Calculated properties

C12H10I2CdN2O4 in P-1 was studied in OFR2, where its harmonic average of the effective mass of holes over crystal directions equals 0.803 mₑ. Within HSE06+D3, CH3Br in Cmc2_1 (remark: doubtful) is found to have a harmonic average of the effective mass of holes over crystal directions of 2.729 mₑ. AgCs3H4 in Imm2 was studied in N12-SX (remark: doubtful), where its harmonic average of the effective mass of holes over crystal directions equals 1.188 mₑ. Within r²SCAN, MgGeAs2 in I-42d (+2.4% biaxial strain in the (100) plane) is found to have a harmonic average of the effective mass of holes over crystal directions of 0.192 mₑ, a total energy per atom referenced to zero strain of 7.127 meV atom⁻¹ and a mean biaxial stress (tension positive) of 1.911 GPa. Be4CsAs3 in P4/mmm was studied in GLLB-SC, where its harmonic average of the effective mass of holes over crystal directions equals 0.309 mₑ. Zr3Ba4S10 in I4/mmm was studied in PBEsol, where its harmonic average of the effective mass of holes over crystal directions equals 0.753 mₑ. Within SCAN, hcp Ar in P6_3/mmc (remark: doubtful) is found to have a harmonic average of the effective mass of holes over crystal directions of 3.894 mₑ. Ag2TlNbO4 in I-42m was studied in PBEsol, where its harmonic average of the effective mass of holes over crystal directions equals 1.558 mₑ. ZrPbO3 in P4mm was studied in PBEsol, where its harmonic average of the effective mass of holes over crystal directions equals 0.564 mₑ. Within LDA, Mo4Te7Se in Cm (-3.6% biaxial strain in the (100) plane, other dimensions held) (remark: doubtful) is found to have a harmonic average of the effective mass of holes over crystal directions of 0.810 mₑ. C3H3N7S3 in P-1 was studied in r²SCAN+D3(BJ) (remark: doubtful), where its harmonic average of the effective mass of holes over crystal directions equals 4.862 mₑ. Within PBEsol, SrSi4O9 in P-6c2 is found to have a harmonic average of the effective mass of holes over crystal directions of 1.994 mₑ, a G_VRH of 72.69 GPa, a polycrystalline Young's modulus (Hill) of 185.6 GPa, a stiffness matrix element C11 of 217.6 GPa and a stiffness matrix element C12 of 70.70 GPa. Within rVV10, C10H8ClN3 in P-1 is found to have a harmonic average of the effective mass of holes over crystal directions of 3.789 mₑ. IrAgS2 in P-3m1 was studied in TM, where its harmonic average of the effective mass of holes over crystal directions equals 0.375 mₑ. Within r²SCAN, Pt4K2SeS5 in Cm (remark: doubtful: two programs disagree under PBEsol) is found to have a harmonic average of the effective mass of holes over crystal directions of 1.633 mₑ. Within vdW-DF2, BaClI in C2/m is found to have a harmonic average of the effective mass of holes over crystal directions of 1.924 mₑ. CdBaGeS4 in P2_1/m was studied in WC+SOC, where its harmonic average of the effective mass of holes over crystal directions equals 0.847 mₑ. Ba3PbS4 in P4/mmm was studied in PBEsol, where its harmonic average of the effective mass of holes over crystal directions equals 0.306 mₑ. Within r²SCAN, Cd3GeO4 in P1 is found to have a harmonic average of the effective mass of holes over crystal directions of 0.599 mₑ and a median of the optical transition energies of 5.167 eV. PbInTlCaI6 in R3 was studied in SCAN (remark: doubtful), where its harmonic average of the effective mass of holes over crystal directions equals 5.898 mₑ. Ga3Fe in P4_2/mnm (under +4.5% shear between [100] and [001]) was studied in r²SCAN (remark: doubtful), where its harmonic average of the effective mass of holes over crystal directions equals 0.940 mₑ. Cd4Sn3S2Te5 in Cm was studied in PBEsol (remark: doubtful: the gap is so narrow that the bands may be inverted), where its harmonic average of the effective mass of holes over crystal directions equals 0.382 mₑ. monoclinic TaBiBa2O6 (uniaxial strain ∥ [010]: -1.5%) was studied in HSE06 (remark: doubtful), where its harmonic average of the effective mass of holes over crystal directions equals 0.402 mₑ. Within r²SCAN, K4CuAgSbBi in Cm (+1.5% uniaxial strain along [001]) is found to have a harmonic average of the effective mass of holes over crystal directions of 1.358 mₑ, a total energy per atom referenced to zero strain of 0.364 meV atom⁻¹ and a uniaxial stress (tension positive) of 0.258 GPa. Within LDA, C7H3F2As in P2_1/m (at 4 GPa) is found to have a harmonic average of the effective mass of holes over crystal directions of 1.945 mₑ. Within mBJ, LiNa4I5 in R-3m (remark: doubtful) is found to have a harmonic average of the effective mass of holes over crystal directions of 1.295 mₑ. C7H6N4Te in P-1 was studied in LDA (remark: doubtful), where its harmonic average of the effective mass of holes over crystal directions equals 2.992 mₑ. Within rVV10, C8H6N2O2Se4 in P-1 is found to have a harmonic average of the effective mass of holes over crystal directions of 0.418 mₑ. C7H6ClNO2 in P-1 (at 1.5 GPa) was studied in rVV10 (remark: doubtful: two programs disagree under rVV10), where its harmonic average of the effective mass of holes over crystal directions equals 3.039 mₑ. CaSr2BaS4 in Cmmm (-3% biaxial strain parallel to (001)) was studied in TPSS, where its harmonic average of the effective mass of holes over crystal directions equals 0.538 mₑ. CO2 phase III (at 4 GPa) was studied in r²SCAN+D3(BJ), where its harmonic average of the effective mass of holes over crystal directions equals 2.181 mₑ. Within PBEsol, Li3SbO4 in I4/mmm (on the lattice of Li3UO4) (remark: doubtful) is found to have a harmonic average of the effective mass of holes over crystal directions of 1.899 mₑ.